compound & symmetry & case & functional & remark & result \\
\hline
AuYZn & Pnma & - & AM05 & - & electronic DOS in a window of about ±0.4 eV centered on the Fermi energy 0.654 states/eV per atom \\
Hf6SiGe5 & C2 & - & PBEsol & - & electronic DOS in a window of about ±0.4 eV centered on the Fermi energy 0.331 states/eV per atom \\
CoFeNi5Pd4 & Cm & - & HSE06 & - & electronic DOS in a window of about ±0.4 eV centered on the Fermi energy 0.325 states/eV per atom; spin polarization P close to the Fermi level -36.84 %; maximum site-projected spin moment 3.522 μB \\
CrGaRu2Zn & Pmmn & - & optB86b-vdW & - & electronic DOS in a window of about ±0.4 eV centered on the Fermi energy 0.560 states/eV per atom; spin polarization P close to the Fermi level 44.82 %; maximum site-projected spin moment 1.284 μB \\
MnFePtCo & Imm2 & -3.6% uniaxial strain along [100] & BEEF-vdW & - & electronic DOS in a window of about ±0.4 eV centered on the Fermi energy 1.249 states/eV per atom; maximum site-projected spin moment 2.706 μB \\
GdSn3 & P4/mmm & -1.5% uniaxial deformation along [110] & PBEsol & - & electronic DOS in a window of about ±0.4 eV centered on the Fermi energy 0.855 states/eV per atom; maximum site-projected spin moment 6.949 μB; ΔE vs. the undeformed cell 1.132 meV atom⁻¹; axial stress under uniaxial loading (tensile positive) -1.041 GPa \\
Y4Ir7Pb6 & Im-3m & +1% uniaxial strain along [001], other dimensions held & HSE06 & - & electronic DOS in a window of about ±0.4 eV centered on the Fermi energy 0.299 states/eV per atom; ΔE vs. the undeformed cell 1.614 meV atom⁻¹; axial stress under uniaxial loading (tensile positive) 2.470 GPa \\
C3GeSi3Sn & P3m1 & uniaxial [0001] strain of -3%, laterally clamped & PBEsol+SOC & - & electronic DOS in a window of about ±0.4 eV centered on the Fermi energy 0.113 states/eV per atom \\
MnNi5Ga6 & Immm & -1% biaxial strain in the (001) plane & r2SCAN & not the ground state; doubtful: it relaxed to a cell whose proportions differ from the given one's by over 8% & electronic DOS in a window of about ±0.4 eV centered on the Fermi energy 0.465 states/eV per atom; spin polarization P close to the Fermi level -14.00 %; maximum site-projected spin moment 3.377 μB; ΔE vs. the undeformed cell 1.767 meV atom⁻¹; half-trace of the in-plane stress tensor (compression negative) -2.384 GPa \\
AlHfN3Nb & P-3m1 & P-3m1 ordering, 33% unlike pairs & LAK & - & electronic DOS in a window of about ±0.4 eV centered on the Fermi energy 0.246 states/eV per atom \\
Bi2P2Ti3Zr & P-6m2 & - & r2SCAN+SOC & - & electronic DOS in a window of about ±0.4 eV centered on the Fermi energy 0.501 states/eV per atom \\
Ba2BiNb2O9Sc & Cmmm & - & LDA & - & electronic DOS in a window of about ±0.4 eV centered on the Fermi energy 0.400 states/eV per atom \\
C7Cr3Mo3N5W6 & P1 & -0.5% biaxial strain parallel to (001) & PBEsol & - & electronic DOS in a window of about ±0.4 eV centered on the Fermi energy 0.320 states/eV per atom; ΔE vs. the undeformed cell 1.188 meV atom⁻¹; half-trace of the in-plane stress tensor (compression negative) -4.014 GPa \\
CMoSi2TiY2 & Cm & Cm ordering, 100% unlike pairs & HSE06 & - & electronic DOS in a window of about ±0.4 eV centered on the Fermi energy 0.393 states/eV per atom \\
Y2NiPdAs2 & Pmc21 & - & HSEsol & - & electronic DOS in a window of about ±0.4 eV centered on the Fermi energy 0.256 states/eV per atom \\
B4Fe4La2Rh & Fmmm & - & LDA & - & electronic DOS in a window of about ±0.4 eV centered on the Fermi energy 0.777 states/eV per atom; spin polarization P close to the Fermi level -37.77 %; maximum site-projected spin moment 1.080 μB \\
In2Ga4AsPSb4 & Cm & - & SCAN+rVV10 & - & electronic DOS in a window of about ±0.4 eV centered on the Fermi energy 0.091 states/eV per atom \\
Au2SnSb & Fd-3m & - & PBEsol & doubtful: the k-mesh, or the interpolation on it, may be too coarse & electronic DOS in a window of about ±0.4 eV centered on the Fermi energy 0.413 states/eV per atom \\
Cd5FeZr6 & Immm & P = 4 GPa & PBEsol & - & electronic DOS in a window of about ±0.4 eV centered on the Fermi energy 0.759 states/eV per atom \\
C2Mn6O & Cmmm & - & HSE06 & - & electronic DOS in a window of about ±0.4 eV centered on the Fermi energy 0.261 states/eV per atom; spin polarization P close to the Fermi level -22.32 %; maximum site-projected spin moment 3.690 μB \\
GeSn3S5Te3 & P3m1 & on the lattice of ZrSn3S5Te3 & HSE06+D3(BJ) & - & electronic DOS in a window of about ±0.4 eV centered on the Fermi energy 0.200 states/eV per atom \\
TaNb5C3S6 & Cm & - & BEEF-vdW & - & electronic DOS in a window of about ±0.4 eV centered on the Fermi energy 0.296 states/eV per atom \\
Au2Ni & Cmmm & ordered variant in Cmmm & r2SCAN & doubtful & electronic DOS in a window of about ±0.4 eV centered on the Fermi energy 1.183 states/eV per atom \\
AgAuCu3In & P-3m1 & P-3m1 order with 0% unlike pairs & HISS & - & electronic DOS in a window of about ±0.4 eV centered on the Fermi energy 0.231 states/eV per atom \\
Ta6MoW4Co & Imm2 & - & PBEsol & - & electronic DOS in a window of about ±0.4 eV centered on the Fermi energy 0.645 states/eV per atom \\
MnNi12Pt3 & P4/mmm & - & LDA & - & electronic DOS in a window of about ±0.4 eV centered on the Fermi energy 1.516 states/eV per atom; spin polarization P close to the Fermi level -36.20 %; maximum site-projected spin moment 3.095 μB \\
Bi3La6PTe2 & C2/m & - & PBEsol & - & electronic DOS in a window of about ±0.4 eV centered on the Fermi energy 0.385 states/eV per atom \\
ordered PdTe0.5Se1.5 & Pc & +0.75% biaxial strain parallel to (010) & vdW-DF2 & - & electronic DOS in a window of about ±0.4 eV centered on the Fermi energy 0.575 states/eV per atom \\
Al12AuPtSr2 & I4/mmm & - & PBEsol & - & electronic DOS in a window of about ±0.4 eV centered on the Fermi energy 0.250 states/eV per atom \\
Co & Fm-3m & spins parallel & GW (G₀W₀@PBEsol) & - & electronic DOS in a window of about ±0.4 eV centered on the Fermi energy 1.077 states/eV per atom; spin polarization P close to the Fermi level -69.38 % \\
AuCoInSb & P-1 & - & PBEsol & - & electronic DOS in a window of about ±0.4 eV centered on the Fermi energy 0.594 states/eV per atom; relative energy E_rel (reference: Pmn21 ordering) 5.039 meV atom⁻¹ \\
AgAlSe2 & Amm2 & - & LDA & - & electronic DOS in a window of about ±0.4 eV centered on the Fermi energy 0.171 states/eV per atom \\